Computed values

crystal  space group  theory  remark  magnetic moment per atom [Bohr magnetons per atom]  measured
Ti₆CN₃  P2₁/m  r²SCAN  -  0.0  -
TaV₂C  P6₃/mmc  r²SCAN  -  0.0  -
ZrPd  Cmcm  r²SCAN  -  0.0  -
AgCuCdSnS4  I-4  HSE06  -  0.0  -
Y3Co3Ga8  Immm  r²SCAN  -  0.0  -
BaSnS2  P21/c  r2SCAN+rVV10  -  0.0  -
Ho6Mn23  Fm-3m  r²SCAN  4f moments left out  1.2  saturation moment per atom 1.91 μB
wurtzite InP  P6₃mc  r2SCAN+rVV10  -  0.0  -
ScV₂Al₄  I4/mmm  PBEsol  -  0.0  -
Zr2ZnN  Cmcm  r²SCAN  -  0.0  -
D022 HfGa₃  -  r²SCAN  -  0.0  -
Nd₃Mg₄In₄  Immm  r2SCAN+rVV10  4f moments left out  0.0  -